Computed values

Q: What does r²SCAN on r²SCAN+rVV10 geometries give for a free-standing (100)-oriented film of polar orthorhombic HfO₂ (Pmn21, 3 cation layers thick) (3.4 x 5.1 x 3.8 Å reference cell for hkl, uncovered surfaces) (remark: not checked against measurements)?
A: The bulk energy difference ΔE, parent phase minus monoclinic (P21/c) phase is 125.0 meV per cation.

Task: estimate the r²SCAN+rVV10 result for a free-standing (100) film of 8 cation layers cut from tetragonal (P42/nmc) Hf0.5Zr0.5O2 (indexed on a 3.6 × 3.6 × 5.2 Å cell, Hf and Zr in alternate planes, with 2 × (O replaced by 2 F) on each face per 37 Å² cell) (remark: not checked against measurements).
Answer: bulk energy difference ΔE, parent phase minus monoclinic (P21/c) phase 94.5 meV per cation

Q: What does LDA on r²SCAN+rVV10 geometries give for a free-standing (011) film of 8 cation layers cut from polar orthorhombic (Pca21) ZrO2 (polar axis c, with 5 H2O taken up on each face per 38 Å² cell) (remark: not checked against measurements)?
A: The bulk energy difference ΔE, parent phase minus monoclinic (P21/c) phase is 40.1 meV per cation.